When a (110) slab of Ir<sub>2</sub>PdGa<sub>3</sub> [P4/mmm] (d<sub>slab</sub> = 8.2 Å) is calculated with PET-OMat-S (machine-learned potential), the specific surface energy is 1.2 J m⁻².

We ran PET-OMat-S (machine-learned potential) on a (001) slab of VCoSi [Pnma] (d<sub>slab</sub> = 10.1 Å) and found that its specific surface energy is 2.8 J m⁻².

When ScNiP [Pnma] is calculated with PBEsol+DMFT, the long-time d-shell moment in the paramagnet (maximum over sites) is 0.040 Bohr magnetons, the largest instantaneous d-electron local moment is 0.978 Bohr magnetons and the ratio of the quasiparticle effective mass to the band mass is 1.106.

We ran r2SCAN+SOC on a (100) slab of monoclinic HfO<sub>2</sub> [P2<sub>1</sub>/c] (d<sub>slab</sub> = 5.0 Å) and found that its EA is 3.4 eV. When HfO2 (phase not stated) is measured, the electron affinity is 2.7 eV.

When the neutral tantalum vacancy (VTa) (site 2 of 2) in HfTa<sub>4</sub>Nb<sub>2</sub>C<sub>7</sub> [C2/m] (cell size N<sub>atoms</sub> = 28) is calculated with DFT (r2SCAN), the DOS within ~0.4 eV of E<sub>F</sub> is 0.248 states/eV per atom.

We ran HSE12 on a (100) slab of Mn<sub>4</sub>Co<sub>3</sub>Ni [I4/mmm] (d<sub>slab</sub> = 10.0 Å) (remark: doubtful: it includes the strain energy of another functional's geometry) and found that its specific surface energy is 1.0 J m⁻².

We ran DFT (r2SCAN) on a hafnium-on-niobium substitution (HfNb) in β-W-type Nb<sub>3</sub>In (1/24 substitution) (remark: doubtful: the cells may differ in a second way, such as a distortion that only some of them made, so their differences needn't come from the stated change) and found that its DOS within ~0.4 eV of E<sub>F</sub> is 1.144 states/eV per atom.

We ran rVV10 on AlGa<sub>5</sub>Te<sub>6</sub> [Cm] (remark: doubtful: it relaxed to a cell whose proportions differ from the given one's by over 8%) and found that its mean atomic volume is 32 Å3/atom.

We ran DFT (LDA) on a zinc-on-silver substitution (ZnAg) in Ti<sub>3</sub>Ag<sub>2</sub> [I4/mmm] (1/18 substitution) (remark: doubtful: it includes the strain energy of another functional's geometry) and found that its ΔE<sub>sub</sub> is -0.2 eV.

We ran DFT (r2SCAN) on a copper-on-manganese substitution (CuMn) in TiMnRh<sub>2</sub> [P4/mmm] (1/8 substitution) and found that its ΔE<sub>sub</sub> is 0.8 eV.

When a (010) slab of Sc<sub>3</sub>PTe [P2<sub>1</sub>/m] (d<sub>slab</sub> = 5.8 Å) is calculated with DFT (LDA), the electron work function is 3.6 eV.

We ran hybrid DFT (HSE06) on InCrBF6 [P1] and found that its calculated largest eigenvalue gap in the neighborhood of the Fermi level is 3.734 eV, its calculated gap between the highest occupied and lowest unoccupied levels is 3.734 eV and its max. atomic spin moment m<sub>s</sub> is 3.690 Bohr magnetons.